Calculated properties

Al₂Ca₃O₆ (R3̄) by PBE0 -> E_f -3.06 eV per atom; vs experimental value: Al2Ca3O6 (Pa-3): formation enthalpy = -3587.8 kJ/mol (298.15 K)
Al₁₀Fe₂Tb (Cmcm) by r²SCAN -> E_f -0.31 eV per atom
Tl2Ag2SnTe4 (P2/c) by r²SCAN -> E_f -0.12 eV per atom
La₂O₅Sr₂ (C2/m) by r²SCAN -> E_f -3.23 eV per atom
CaO₁₂Sr₃Ti₄ (Pm) by HSE -> E_f -3.27 eV per atom
double perovskite MnNiO₆Tb₂ by r2SCAN+U -> E_f -2.89 eV per atom
In₁₁La₆NbO₂₈ (C2) by r²SCAN -> E_f -2.45 eV per atom
defect chalcopyrite In₂Se₄Zn by r2SCAN+rVV10 -> E_f -0.73 eV per atom
Cu₆O₈Ti (I422) by r2SCAN+U -> E_f -1.21 eV per atom
olivine-type GeMg₂Se₄ by r²SCAN -> E_f -0.99 eV per atom
Gd2GaSbO7 (Imma) by r²SCAN -> E_f -2.76 eV per atom
AcSe₃Si (P2₁/c) by r2SCAN+D4 -> E_f -1.51 eV per atom
Mo₃Ti (Immm) by r²SCAN -> E_f -0.14 eV per atom
CoOsS₄ (P2₁/c) by r²SCAN -> E_f -0.47 eV per atom
InLa₃Te₆ (P2₁/m) by r2SCAN+rVV10 -> E_f -1.46 eV per atom
NaNbO3 (Pnma) by r²SCAN -> E_f -2.73 eV per atom; vs experimental value: NaNbO3 (Pbcm): formation enthalpy = -1315.9 kJ/mol, or -2.7277 eV/atom (298 K)